First-principles data

Ca5Ge2P6 [Pbam] by DFT (r2SCAN) -> gap slope with pressure 12.9 meV/GPa, theoretical gap slope with log volume -0.72 eV, theoretical least direct gap slope with log volume -0.79 eV, hydrostatic bulk modulus 55.7 GPa
Ca$_5$MnO$_6$ (calcium manganese oxide) [C2/m] by r2SCAN+U -> gap slope with pressure -31.1 meV/GPa, theoretical gap slope with log volume 3.80 eV, theoretical least direct gap slope with log volume 3.89 eV, log moment slope with log volume 0.01, hydrostatic bulk modulus 122 GPa